DFT results

## Sn4Pt3Ba2Ge (P-4m2)
r2SCAN meta-GGA results
Ba 5d contribution to N(EF) in states per eV per Ba atom: 0.47
Pt 5d contribution to N(EF) in states per eV per Pt atom: 0.23
Sn 5s contribution to N(EF) in states per eV per Sn atom: 0.055
Sn 5p contribution to N(EF) in states per eV per Sn atom: 0.43
Ge 4s contribution to N(EF) in states per eV per Ge atom: 0.047
Ge 4p contribution to N(EF) in states per eV per Ge atom: 0.28

## CrMoP (Pnma)
r2SCAN meta-GGA results
Mo 4d contribution to N(EF) in states per eV per Mo atom: 0.99
Cr 3d contribution to N(EF) in states per eV per Cr atom: 0.84
P 3p contribution to N(EF) in states per eV per P atom: 0.10

## AuCu2Mg8 (C2/m)
r2SCAN meta-GGA results
Cu 3d contribution to N(EF) in states per eV per Cu atom: 0.042
Au 5d contribution to N(EF) in states per eV per Au atom: 0.035

## GaZn14Mg (Amm2)
r2SCAN meta-GGA results
Zn 3d contribution to N(EF) in states per eV per Zn atom: 0.006
Ga 4s contribution to N(EF) in states per eV per Ga atom: 0.10
Ga 4p contribution to N(EF) in states per eV per Ga atom: 0.34

## Ni19Gd3B10 (C2/m)
r2SCAN meta-GGA results
Gd 5d contribution to N(EF) in states per eV per Gd atom: 0.34
Gd 4f contribution to N(EF) in states per eV per Gd atom: 0.023
Ni 3d contribution to N(EF) in states per eV per Ni atom: 0.60
B 2p contribution to N(EF) in states per eV per B atom: 0.28

## Pd3PuK2H12 (R-3m)
r2SCAN meta-GGA results
Pu 6d contribution to N(EF) in states per eV per Pu atom: 0.61
Pu 5f contribution to N(EF) in states per eV per Pu atom: 0.91
Pd 4d contribution to N(EF) in states per eV per Pd atom: 0.28
H 1s contribution to N(EF) in states per eV per H atom: 0.063

## MgInSn2 (P4/mmm)
r2SCAN meta-GGA results
In 5s contribution to N(EF) in states per eV per In atom: 0.13
In 5p contribution to N(EF) in states per eV per In atom: 0.19
Sn 5s contribution to N(EF) in states per eV per Sn atom: 0.072
Sn 5p contribution to N(EF) in states per eV per Sn atom: 0.47

## AlYb2Ge3 (Pnma)
r2SCAN meta-GGA results
Yb 5d contribution to N(EF) in states per eV per Yb atom: 0.26
Yb 4f contribution to N(EF) in states per eV per Yb atom: 1.49
Al 3p contribution to N(EF) in states per eV per Al atom: 0.10
Ge 4s contribution to N(EF) in states per eV per Ge atom: 0.013
Ge 4p contribution to N(EF) in states per eV per Ge atom: 0.22

## Ru2FeBa3O9 (P63mc)
r²SCAN+U results
Ba 5d contribution to N(EF) in states per eV per Ba atom: 0.021
Fe 3d contribution to N(EF) in states per eV per Fe atom: 0.18
Ru 4d contribution to N(EF) in states per eV per Ru atom: 0.77
O 2p contribution to N(EF) in states per eV per O atom: 0.074

## In8PdNa2 (P4/mmm)
r2SCAN meta-GGA results
Pd 4d contribution to N(EF) in states per eV per Pd atom: 0.16
In 5s contribution to N(EF) in states per eV per In atom: 0.10
In 5p contribution to N(EF) in states per eV per In atom: 0.33

## Pt2LaGe (Pnma)
r2SCAN meta-GGA results
La 5d contribution to N(EF) in states per eV per La atom: 0.31
La 4f contribution to N(EF) in states per eV per La atom: 0.037
Pt 5d contribution to N(EF) in states per eV per Pt atom: 0.13
Ge 4s contribution to N(EF) in states per eV per Ge atom: 0.021
Ge 4p contribution to N(EF) in states per eV per Ge atom: 0.25

## FeMoP (P21/m)
r2SCAN meta-GGA results
Mo 4d contribution to N(EF) in states per eV per Mo atom: 0.76
Fe 3d contribution to N(EF) in states per eV per Fe atom: 0.70
P 3p contribution to N(EF) in states per eV per P atom: 0.050

## Pt2Ta3Ti3 (Pmm2)
r2SCAN meta-GGA results
Ti 3d contribution to N(EF) in states per eV per Ti atom: 0.52
Ta 5d contribution to N(EF) in states per eV per Ta atom: 0.41
Pt 5d contribution to N(EF) in states per eV per Pt atom: 0.15

## CuMg2Sc (Cmcm)
r2SCAN meta-GGA results
Sc 3d contribution to N(EF) in states per eV per Sc atom: 1.45
Cu 3d contribution to N(EF) in states per eV per Cu atom: 0.060

## AlNi2Ca (Pmmn)
r2SCAN meta-GGA results
Ca 3d contribution to N(EF) in states per eV per Ca atom: 0.14
Ni 3d contribution to N(EF) in states per eV per Ni atom: 0.35
Al 3p contribution to N(EF) in states per eV per Al atom: 0.51

## Pt5FeV4 (P4/mmm)
r2SCAN meta-GGA results
V 3d contribution to N(EF) in states per eV per V atom: 0.93
Fe 3d contribution to N(EF) in states per eV per Fe atom: 0.54
Pt 5d contribution to N(EF) in states per eV per Pt atom: 0.18

## InAg2Sr3 (P4/mmm)
r2SCAN meta-GGA results
Sr 4d contribution to N(EF) in states per eV per Sr atom: 0.69
Ag 4d contribution to N(EF) in states per eV per Ag atom: 0.023
In 5s contribution to N(EF) in states per eV per In atom: 0.039
In 5p contribution to N(EF) in states per eV per In atom: 0.69

## TaSbS4 (P2/m)
r²SCAN+rVV10 results
Ta 5d contribution to N(EF) in states per eV per Ta atom: 0.52
Sb 5s contribution to N(EF) in states per eV per Sb atom: 0.057
Sb 5p contribution to N(EF) in states per eV per Sb atom: 0.015
S 3p contribution to N(EF) in states per eV per S atom: 0.068

## Al2GaSc9 (P4/mmm)
r2SCAN meta-GGA results
Sc 3d contribution to N(EF) in states per eV per Sc atom: 0.78
Ga 4s contribution to N(EF) in states per eV per Ga atom: 0.003
Ga 4p contribution to N(EF) in states per eV per Ga atom: 0.15
Al 3p contribution to N(EF) in states per eV per Al atom: 0.16

## In3Ni2Ba2 (C2/m)
r2SCAN meta-GGA results
Ba 5d contribution to N(EF) in states per eV per Ba atom: 0.51
Ni 3d contribution to N(EF) in states per eV per Ni atom: 0.65
In 5s contribution to N(EF) in states per eV per In atom: 0.038
In 5p contribution to N(EF) in states per eV per In atom: 0.48

## Ni2YLa3 (C2/m)
r2SCAN meta-GGA results
La 5d contribution to N(EF) in states per eV per La atom: 1.00
La 4f contribution to N(EF) in states per eV per La atom: 0.087
Y 4d contribution to N(EF) in states per eV per Y atom: 0.74
Ni 3d contribution to N(EF) in states per eV per Ni atom: 0.25

## AlCu2RuSc4 (R-3m)
r2SCAN meta-GGA results
Sc 3d contribution to N(EF) in states per eV per Sc atom: 0.68
Ru 4d contribution to N(EF) in states per eV per Ru atom: 0.25
Cu 3d contribution to N(EF) in states per eV per Cu atom: 0.13
Al 3p contribution to N(EF) in states per eV per Al atom: 0.24

## TaMo3BeB3 (Amm2)
r2SCAN meta-GGA results
Ta 5d contribution to N(EF) in states per eV per Ta atom: 0.41
Mo 4d contribution to N(EF) in states per eV per Mo atom: 0.82
B 2p contribution to N(EF) in states per eV per B atom: 0.094

## Ga2ZnPdBa (I-4m2)
r2SCAN meta-GGA results
Ba 5d contribution to N(EF) in states per eV per Ba atom: 0.47
Pd 4d contribution to N(EF) in states per eV per Pd atom: 0.24
Zn 3d contribution to N(EF) in states per eV per Zn atom: 0.014
Ga 4s contribution to N(EF) in states per eV per Ga atom: 0.056
Ga 4p contribution to N(EF) in states per eV per Ga atom: 0.48

## GaZnCuTa (Pmmm)
r2SCAN meta-GGA results
Ta 5d contribution to N(EF) in states per eV per Ta atom: 0.87
Cu 3d contribution to N(EF) in states per eV per Cu atom: 0.12
Zn 3d contribution to N(EF) in states per eV per Zn atom: 0.014
Ga 4s contribution to N(EF) in states per eV per Ga atom: 0.003
Ga 4p contribution to N(EF) in states per eV per Ga atom: 0.095

## La2Ir3PdAs4 (P-4m2)
r2SCAN meta-GGA results
La 5d contribution to N(EF) in states per eV per La atom: 0.49
La 4f contribution to N(EF) in states per eV per La atom: 0.11
Ir 5d contribution to N(EF) in states per eV per Ir atom: 0.57
Pd 4d contribution to N(EF) in states per eV per Pd atom: 0.40
As 4s contribution to N(EF) in states per eV per As atom: 0.045
As 4p contribution to N(EF) in states per eV per As atom: 0.29

## CaPtAl9 (P63/mmc)
r2SCAN meta-GGA results
Ca 3d contribution to N(EF) in states per eV per Ca atom: 0.26
Pt 5d contribution to N(EF) in states per eV per Pt atom: 0.13
Al 3p contribution to N(EF) in states per eV per Al atom: 0.20

## Ag5Mg12Ba2 (R-3m)
r2SCAN meta-GGA results
Ba 5d contribution to N(EF) in states per eV per Ba atom: 1.21
Ag 4d contribution to N(EF) in states per eV per Ag atom: 0.025

## L12 Pt3In (Pm-3m)
r2SCAN meta-GGA results
Pt 5d contribution to N(EF) in states per eV per Pt atom: 0.87
In 5s contribution to N(EF) in states per eV per In atom: 0.17
In 5p contribution to N(EF) in states per eV per In atom: 0.10

## In6Ir6Sr (Immm)
r2SCAN meta-GGA results
Sr 4d contribution to N(EF) in states per eV per Sr atom: 0.42
Ir 5d contribution to N(EF) in states per eV per Ir atom: 1.02
In 5s contribution to N(EF) in states per eV per In atom: 0.090
In 5p contribution to N(EF) in states per eV per In atom: 0.31

## Au11PdCa (C2/m)
r2SCAN meta-GGA results
Ca 3d contribution to N(EF) in states per eV per Ca atom: 0.19
Pd 4d contribution to N(EF) in states per eV per Pd atom: 0.30
Au 5d contribution to N(EF) in states per eV per Au atom: 0.083

## Cu8K3S6 (C2/m)
r2SCAN meta-GGA results
Cu 3d contribution to N(EF) in states per eV per Cu atom: 0.33
S 3p contribution to N(EF) in states per eV per S atom: 0.49